{"compound": "WMoPt3", "space_group": "C2/m", "method": "r2SCAN meta-GGA", "interband ε2 (0.5 eV)": 105, "interband ε2 (0.75 eV)": 83, "interband ε2 (1 eV)": 64, "interband ε2 (1.25 eV)": 53, "interband ε2 (1.5 eV)": 45, "interband ε2 (2 eV)": 35}
{"compound": "Ba2YCu2InO7", "space_group": "P4/mmm", "method": "r2SCAN+U", "electrons per atom (filled shells, In 5s)": 0.8, "band centre from the valence band top (filled shells, In 5s) [eV]": -4.46, "electrons per atom (filled shells, In 5p)": 0.8, "band centre from the valence band top (filled shells, In 5p) [eV]": -2.40, "electrons per atom (filled shells, O 2p)": 5.1, "band centre from the valence band top (filled shells, O 2p) [eV]": -2.24}
{"compound": "C13H8N4O", "space_group": "P-1", "method": "r2SCAN+rVV10", "electron mass (at 10° from [111]) [m_e]": 1.4, "electron mass (at 28° from a) [m_e]": 2.5, "electron mass (at 14° from b) [m_e]": 15}
{"compound": "La2C", "space_group": "Cmce", "method": "r2SCAN+rVV10", "field gradient Vzz (La) [×10²¹ V/m²]": -11.5, "field gradient's asymmetry (La)": 0.36, "quadrupole coupling size (La) [MHz]": 57.1, "highest NQR line (La) [MHz]": 12.1, "field gradient Vzz (C) [×10²¹ V/m²]": 0.24, "field gradient's asymmetry (C)": 0.45}
{"compound": "Cs3K2CuP2", "space_group": "R-3m", "method": "r2SCAN + spin-orbit coupling", "r2SCAN gap with the coupling [eV]": 1.54}
{"compound": "Rb6VCl8", "space_group": "Fm-3m", "method": "r2SCAN+U+rVV10 shifted to the HSE06 gap", "onset of direct absorption at 10 per μm [eV]": 6.48, "direct absorption at 589 nm [per μm]": 0.00, "efficiency of an ideal solar cell 0.5 μm thick by direct absorption [%]": 0.0}
{"compound": "RbCrTeO6", "space_group": "P312", "method": "r2SCAN meta-GGA", "distance to the next valence band of its spin [eV]": 0.83}
{"compound": "Ru2Ir3Zn", "space_group": "P4/mmm", "method": "r2SCAN meta-GGA", "volume [Å³ per atom]": 14}
{"compound": "VWIr3", "space_group": "P-1", "method": "r2SCAN meta-GGA", "electrons per atom (filled shells, V 3d)": 3.8, "band centre from the Fermi level (filled shells, V 3d) [eV]": -2.21, "electrons per atom (filled shells, W 5d)": 4.9, "band centre from the Fermi level (filled shells, W 5d) [eV]": -3.41, "electrons per atom (filled shells, Ir 5d)": 7.9, "band centre from the Fermi level (filled shells, Ir 5d) [eV]": -3.67}
{"compound": "La2Ag2O2TeS", "space_group": "P4mm", "method": "r2SCAN shifted to the HSE06 gap", "refractive index at long wavelengths": 2.61, "electronic permittivity": 6.80, "refractive index at 589 nm": 2.86, "birefringence at long wavelengths": 0.040, "birefringence at 589 nm": 0.000, "onset of direct absorption at 1 per μm [eV]": 2.08}
{"compound": "Na3Sr2NpS6", "space_group": "C2/m", "method": "r2SCAN+rVV10", "volume [Å³ per atom]": 24}
{"compound": "Ca2Cr3O8", "space_group": "P-1", "method": "r2SCAN+U", "net moment [μB per atom]": 0.5}
{"compound": "Ba3AsP", "space_group": "Cmmm", "method": "r2SCAN+rVV10", "hole mass (along c) [m_e]": 0.13, "hole mass (along b) [m_e]": 0.66, "hole mass (along a) [m_e]": 1.3}
{"compound": "CrNiRu", "space_group": "P21/m", "method": "r2SCAN meta-GGA", "energy of formation [eV per atom]": 0.1}
{"compound": "La6Ru2RhAu", "space_group": "R3", "method": "r2SCAN meta-GGA", "unscreened plasma energy of free electrons [eV]": 2.24, "least unscreened plasma energy over polarisations [eV]": 2.12, "lowest plasmon [eV]": 10.78, "sunlight absorbed by an opaque piece [%]": 44, "daylight through a 10 nm film [%]": 23, "width of hyperbolic range [eV]": 0.00}
{"compound": "Fr2AgNiF6", "space_group": "I4/mmm", "method": "r2SCAN+U", "energy above hull [meV/atom]": 30, "density [g/cm³]": 6.96, "formation energy with spin-orbit coupling [eV/atom]": -2.293}
{"compound": "ScNiPd", "space_group": "C2/m", "method": "r2SCAN meta-GGA", "mean Bader charge (Sc) [e]": 1.56, "mean Bader charge (Ni) [e]": -0.65, "mean Bader charge (Pd) [e]": -0.90}
{"compound": "Sr2Pd5Cu5", "space_group": "Pmmm", "method": "r2SCAN meta-GGA", "colour CIELAB (L*)": 77, "colour CIELAB (a*)": 2, "colour CIELAB (b*)": 3, "colour CIELAB (C*)": 4}
{"compound": "ScRhZn", "space_group": "Cmcm", "method": "r2SCAN meta-GGA", "shear modulus [GPa]": 45.7, "Young's modulus [GPa]": 122, "Poisson ratio": 0.34, "density [g/cm³]": 7.14, "hydrostatic bulk modulus [GPa]": 125, "universal anisotropy index": 0.27}
{"compound": "La7GaBi2N2", "space_group": "I4/mmm", "method": "r2SCAN+rVV10", "states at the Fermi level [per eV per atom]": 0.65}
{"compound": "RbTbCdBr6", "space_group": "P-31c", "method": "r2SCAN+rVV10", "electron mass (in the ab plane) [m_e]": 0.65, "electron mass (along c) [m_e]": 6.1}
{"compound": "Ba4InReO8", "space_group": "Cmmm", "method": "r2SCAN meta-GGA", "hole mass (along b) [m_e]": 7.5, "hole mass (along a) [m_e]": 12, "hole mass (along c) [m_e]": 12}
{"compound": "Rb2CaEuP2", "space_group": "P-4m2", "method": "r2SCAN+rVV10", "field gradient Vzz (Rb) [×10²¹ V/m²]": -2.33, "field gradient's asymmetry (Rb)": 0.17, "quadrupole coupling size (Rb) [MHz]": 7.51, "highest NQR line (Rb) [MHz]": 3.77, "field gradient Vzz (Ca) [×10²¹ V/m²]": 2.28, "field gradient's asymmetry (Ca)": 0.00}
{"compound": "Co3Ru", "space_group": "I4/mmm", "method": "r2SCAN meta-GGA", "states at the Fermi level per eV per atom of its element (Co 3d)": 0.65, "states at the Fermi level per eV per atom of its element (Ru 4d)": 0.70}